Calculated properties

When TiSi3C4 in P3m1 is calculated with r²SCAN, the computed band gap is 1.20 eV.